Simulation summary

Task: estimate the r²SCAN result for the Be-F pair (Be_Si–F_i) in 4H-silicon carbide (4H polytype, charge 0, Cs symmetry, atom: the defect's F, with 1 C and 1 Be as neighbours).
Answer: largest eigenvalue of the on-site force-constant matrix (all other atoms held fixed) 29.0 eV/Å², self-force constant along the middle principal axis with the rest of the lattice frozen 10.0 eV/Å² and on-site IFC (softest axis, other atoms fixed) 2.54 eV/Å²

Q: What does LAK on r2SCAN geometries give for a Ga atom (bonded to 4 O; 3.88 Å from the defect) at interstitial H (charge -1; as a hydroxyl; nearest metals Ga at 2.5 Å, Ga at 2.6 Å, Ga at 2.9 Å, Ga at 3.2 Å and Ga at 3.2 Å) in amorphous form of Ga2O3 (remark: such values missed their lab check; a learned potential made the glass; it may ionize in a larger cell; metals trap two of the electrons)?
A: The ⁷¹Ga QCC (C_Q) is -18.9 MHz.

Task: estimate the binary-encounter-Bethe (BEB) theory on G0W0 levels//ωB97X-D3(BJ) result for gaseous Co(CO)(NO)(PMe3) (name: carbonyl(nitrosyl)(trimethylphosphine)cobalt) (remark: not checked against measurements; spin-contaminated).
Answer: σ_max (total electron-impact ionization) 23.8 Å² and electron energy at the ionization cross section maximum 84 eV

Q: What does r²SCAN give for the Al-Se pair (Al_Si–Se_Si) in silicon (total magnetization (μB): 0 for q = +1, 1 for q = 0) (remark: such values missed their lab check)?
A: The reorganisation energy λ for q = +1, starting at the q = 0 equilibrium geometry is 0.04 eV, the Huang–Rhys factor for lattice relaxation after the charge-state change 0 → +1, evaluated in charge state +1 is 1.8, the effective phonon frequency ħΩ for charge state +1 in the +1/0 configuration coordinate diagram is 23 meV, the reorganisation energy λ for q = 0, starting at the q = +1 equilibrium geometry is 0.04 eV, the Huang–Rhys factor for lattice relaxation after the charge-state change +1 → 0, evaluated in charge state 0 is 1.7 and the effective phonon frequency ħΩ for charge state 0 in the +1/0 configuration coordinate diagram is 21 meV.

Q: What does HSE06 on r2SCAN geometries give for GaP (F-43m) with Ge replacing 3.12% of the P atoms (7.7×10²⁰ cm⁻³) (periodic dopants in the neutral charge state, lattice vectors of the r2SCAN-relaxed undoped host, spin-orbit effects omitted) (remark: not checked against measurements)?
A: The energy of the L valley above the CBM (undoped) is 0.240 eV, the change in L-valley energy upon doping, measured from the conduction band edge is 0.001 eV, the energy separation of the Γ valley from the lowest conduction band minimum in the undoped crystal is 0.508 eV and the change in Γ-valley energy upon doping, measured from the conduction band edge is 0.081 eV.

Q: What does r²SCAN give for In incorporated on the Zn sublattice in zinc selenide (charge-state-specific ground-state geometry) (remark: not checked against measurements)?
A: The isotropic elastic dipole in charge state +1 with the Fermi level at the VBM (positive for lattice expansion) is 6.1 eV.

Q: What does RPBE give for an antimony adatom on copper (100) (unreacted adsorbed state) (remark: the same calculation in r2SCAN+rVV10 missed its lab check)?
A: The −E_ads, relative to the free atom (positive for stable adsorption) is 3.02 eV.

Task: estimate the r²SCAN result for an H atom (neighbours Zn at 1.71 Å (which has 4 O), In at 1.87 Å (5 O), Zn at 2.17 Å (3 O); nearest O at 2.62 and 2.63 Å) at interstitial H (charge -1; as H on metal; nearest metals Zn at 1.7 Å, In at 1.9 Å, Zn at 2.2 Å, Zn at 3.3 Å and Zn at 3.3 Å) in amorphous In-Ga-Zn-O (In:Ga:Zn = 5:1:6) (remark: such values missed their lab check, which had only other elements; a learned potential made the glass; usually not the lowest form at this charge).
Answer: ²H quadrupolar coupling constant (C_Q) 0.067 MHz and quadrupolar asymmetry 0.13

Q: What does r2SCAN+rVV10 give for the ligand transfer F* + SnCl2 → Cl* + SnFCl, which hands Cl to a top Zn atom (originally bonded to 4 F and 1 O) on fluorinated wurtzite ZnO (10-10) surface with an F coverage of 11.9 nm⁻² (cell area 1.34 nm²) (remark: the surface is metastable, as it has a lower form)?
A: The ZPE contribution to the adsorption energy of the unreacted adsorbed state is 0.02 eV and the reaction ZPE change, ΔZPE_rxn (separated products minus separated reactants) is 0.00 eV.

Task: estimate the harmonic transition-state theory on optB88-vdW//rev-vdW-DF2 result for SiHCl3(ads) → SiHCl2(ads) + Cl(ads) on Si-terminated CoSi2(111) at an EtCp precoverage of 3.4 nm⁻² (A = 1.49 nm²) (remark: the same calculation in rev-vdW-DF2 missed its lab check on clean surfaces' barriers; the layer rearranges into a lower form than its reference; the layer has a lower arrangement that the search missed; the barrier may be too high, as the path starts above the reactants' lowest state; the barrier may be too low, as DFT didn't follow the whole path).
Answer: log10 of the reverse rate constant in s⁻¹ at 300 °C, per site at unit coverages -1.2

Q: What does r²SCAN give for Os on Ni's site in Ni3Si (space group Pm-3m) (rich limits set by the pure elements or spontaneous vacancies, ignoring other compounds) (remark: not checked against measurements)?
A: The dissolution energy of Os from bulk Os (Ni-rich) is 1.26 eV and the dissolution energy of Os from bulk Os (Si-rich) is 0.68 eV.

Task: estimate the HSE06-D3(BJ)//r2SCAN+rVV10 result for the reaction Cu(CH3COO)2* → Cu vacancy + Cu(CH3COO)2(g) at a top Cu atom (originally bonded to 4 Cl) on (001) CuCl2 (cell area 1.67 nm²) (remark: not checked against measurements; a lower magnetic state may exist; its electronic state is in doubt).
Answer: energy cost of releasing the etch product from the surface into the gas phase 2.60 eV